First-principles data

SevenNet-l3i5 (machine-learned potential) run on Ge₂SnF₈, V_F⁰ (site 1 of 3) in a sheet, 33-site supercell, all Δμ = 0 relative to the elemental phases finished: E_form = 3.2 eV
r2SCAN+SOC run on monoclinic TaSn₂TiSe₈ (C2/m), Snᵢ⁰, 24-site supercell, all Δμ = 0 relative to the elemental phases (remark: doubtful: it includes the strain energy of another functional's geometry) finished: E_form = 1.2 eV
MACE-MPA-0 (machine-learned potential) run on CaNi5Al7 (Imm2), neutral Ni vacancy (next to 6 Al and 4 Ni), 26-atom cell, from the pure elements finished: E_form = 1.8 eV
SOGGA11 run on rhombohedral ZnNi₄ (R-3m), V_Zn⁰, 35-atom supercell, Ni-rich conditions (remark: doubtful: it includes the strain energy of another functional's geometry) finished: E_form = 0.0 eV
r2SCAN+rVV10 run on orthorhombic ZnCd₂S₃ (Pmn2₁), Zn_Cd⁰ (site 2 of 2), 24-site supercell, all Δμ = 0 relative to the elemental phases finished: E_form = -0.3 eV
WC run on trigonal In₅ScN₆ (P3m1), V_In⁰ (site 4 of 5), 36-site supercell, all Δμ = 0 relative to the elemental phases (remark: doubtful: it includes the strain energy of another functional's geometry) finished: E_form = 6.4 eV
HSE06 hybrid DFT run on tetragonal Al₃Pt₂Ir (I4/mmm), V_Al⁰ (next to 4 Al, 4 Ir and 4 Pt), 24-site supercell, all Δμ = 0 relative to the elemental phases (remark: doubtful: it includes the strain energy of another functional's geometry) finished: E_form = 2.3 eV
r2SCAN meta-GGA run on Ge4Si (C2/m), neutral Si-on-Ge antisite (site 3 of 4), 30-atom cell, Si-rich finished: E_form = 0.0 eV
DFT (PBEsol) run on monoclinic ordered Sc₀.₈₇₅Al₀.₁₂₅N (P2/m), V_N⁰ (site 1 of 4), 32-site supercell, all Δμ = 0 relative to the elemental phases finished: E_form = 3.7 eV
r2SCAN meta-GGA run on monoclinic Sn₂Pb₃S₃Se₂ (Cm), V_Se⁰ (next to 6 Pb), 30-site supercell, all Δμ = 0 relative to the elemental phases finished: E_form = 2.2 eV
DFT (PBEsol) run on orthorhombic Cr₃Mo₅N₈ (Pmm2), Bᵢ⁰, 32-site supercell, all Δμ = 0 relative to the elemental phases (remark: doubtful: the cells may be in different spin or electronic states, so their differences needn't come from the stated change) finished: E_form = 3.8 eV
r2SCAN meta-GGA run on orthorhombic Ni₃Cs₂S₄ (Fmmm), V_S⁰, 36-site supercell, all Δμ = 0 relative to the elemental phases finished: E_form = 2.7 eV